{"compound": "MgCd3Te4", "space_group": "Amm2", "system": "Cd vacancy, site 2a at 0 0 0.5", "method": "r2SCAN+rVV10 with HSE06 band edges", "remark": "further charges may be stable", "luminescence band width at 300 K for capture of an electron by the defect with charge -1 [eV]": 0.31}
{"compound": "hexagonal GaN", "system": "Ti_{Ga} center", "method": "r2SCAN with HSE06 band edges", "remark": "further charges may be stable", "emission FWHM at 300 K for hole capture in charge state 0 [eV]": 0.52}
{"compound": "SrSi7P10", "space_group": "P1", "system": "Co_{Sr} center", "method": "r2SCAN with HSE06 band edges", "emission FWHM at 300 K for hole capture in charge state -1 [eV]": 0.27}
{"compound": "Rb2ThF6", "space_group": "P-62m", "system": "La_{Th} center", "method": "r2SCAN with HSE06 band edges", "luminescence band width at 300 K for capture of an electron by the defect with charge 0 [eV]": 0.79}
{"compound": "ordered Ga0.75Al0.25N", "space_group": "Pm", "system": "Co_{Ga} center, on the 1b lattice site at 0.0, 0.5, 0.5", "method": "r2SCAN with HSE06 band edges", "emission FWHM at 300 K for hole capture in charge state -1 [eV]": 0.44}
{"compound": "monoclinic ZrO2", "space_group": "P2_1/c", "system": "Ni_{i} center", "method": "HSE06", "remark": "further charges may be stable", "emission FWHM at 300 K for hole capture in charge state +1 [eV]": 0.74}
{"compound": "ScAsS3", "space_group": "Pnma", "system": "As_{S} center, 4c position, (x, y, z) = (0.3, 0.25, 0.21)", "method": "r2SCAN+rVV10 with HSE06 band edges", "emission FWHM at 300 K for hole capture in charge state -1 [eV]": 0.32}
{"compound": "MgAl2O4 spinel", "space_group": "Fd-3m", "system": "Be on Al's site", "method": "HSE06", "luminescence band width at 300 K for capture of an electron by the defect with charge 0 [eV]": 0.81}